Computed values

Formula; Symmetry; System; Method; Remark; Result; observed
Bi2Ni3Sn2; Cm; -; LDA; -; "polycrystalline shear modulus in the Voigt-Reuss-Hill approximation 42.39 GPa; E_Hill 112.6 GPa; ν (Hill average) 0.329; longitudinal sound speed in the polycrystalline material 3.938 km/s; aggregate shear-wave velocity V_S 1.990 km/s; θ_D from the mean sound velocity 251.5 K"; -
O4SbSc; I-4; -; r²SCAN; without LO-TO splitting; highest-frequency Γ mode without LO–TO splitting 916 cm-1; -
Co2Fe2NiPt; Amm2; +2% biaxial strain in the (001) plane, other dimensions held; MACE-MPA-0 (machine-learned potential); -; "energy relative to the unstrained structure 11.26 meV per atom; average in-plane stress (σ_xx + σ_yy)/2 (tensile > 0) 7.041 GPa"; -
LiNaNb2O6; R3; at 12 GPa; HSE06@PBE; -; computed bandgap 5.25 eV; -
AlN6Sc5; Cm; -; GGA-PBEsol; -; "aggregate shear-wave velocity V_S 4.427 km/s; θ_D from the mean sound velocity 633.2 K"; -
HfMg4Se8Ti; P222_1; -; MS2; -; average volume per atom 24.0 Å³ per atom; -
Nb2S8TaV; -; ultrathin sheet; WC; doubtful; spin polarization ratio near the Fermi energy 27.94 %; -
RuSi2; Fm-3m; -; GGA-PBEsol; -; total density of states (TDOS) at E_F 0.854 states/eV per atom; -
HfVS4; -; sheet, +4% biaxial strain in its plane; MS2; doubtful: so small a gap may close between the k-points; computed bandgap 0.08 eV; -
Fe3Ni2; C2/m; -; SevenNet-0 (machine-learned potential); -; bulk elastic modulus 134 GPa; Fe0.60Ni0.40 (alloy, Fm-3m): bulk modulus 129 GPa (paramagnetic-state modulus)
Sc2InGa3N6; Pm; +1% biaxial strain in the (001) plane; GGA-PBEsol; -; average volume per atom 10.7 Å³ per atom; -
B3 hafnium(III) nitride; -; -; RPBE; doubtful: it includes the strain energy of another functional's geometry; energy per atom referenced to the P63/mmc structure 193.7 meV per atom; -
BaCoF4; Cmc2_1; +0.5% biaxial strain in the (001) plane; MACE-MPA-0 (machine-learned potential); -; "energy relative to the unstrained structure 0.166 meV per atom; average in-plane stress (σ_xx + σ_yy)/2 (tensile > 0) 0.329 GPa"; -
Ca3Ti2SnO9; Pm; on the lattice of Pb3Ti2SnO9; LAK; -; electron effective mass 0.93 m_0; -
Cu6NiO4; P2_12_12; -; r²SCAN; -; maximum site-projected spin moment 1.580 μ_B; -
IrSi4Ti3; Pm; -2.25% uniaxial strain along [100]; LDA; -; average volume per atom 13.7 Å³ per atom; -
Ba2TiTe4; I4/mmm; -; GGA-PBEsol; doubtful; DOS within ~0.2 eV of E_F 0.200 states/eV per atom; -
Fe2Co3Cu3; P4mm; +3.6% biaxial strain in the (001) plane, other dimensions held; LDA; -; net magnetic moment μ 1.28 μB per atom; -
Hf4N7Ti3; C2/m; +1% uniaxial strain along [010]; GGA-PBEsol; -; computed bandgap 0.00 eV; -
SnGeN2; Ima2; +1% biaxial strain in the (001) plane; GGA-PBE; -; average volume per atom 14.6 Å³ per atom; -
Li2PdPtZn4; R-3m; -; LDA; -; average volume per atom 13.1 Å³ per atom; -
zinc-blende AlP; F-43m; +2.4% biaxial strain in the (110) plane; SevenNet-l3i5+D3(BJ) (machine-learned potential); -; lowest zone-center optical phonon frequency (negative if imaginary) 386.4 cm-1; -
ordered Sn0.375Si0.625; Cm; -1.2% uniaxial strain along [100]; LDA; doubtful; DOS within ~0.4 eV of E_F 0.114 states/eV per atom; -
ordered Sr0.5Ca0.5F2; P4/mmm; -; PET-MAD-S 1.6 (machine-learned potential); without LO-TO splitting; highest-frequency Γ mode without LO–TO splitting 371 cm-1; -